WNbS2Se2 (space group P3m1) / PBE+D3(BJ) / atomic volume: 19.1 Å^3/atom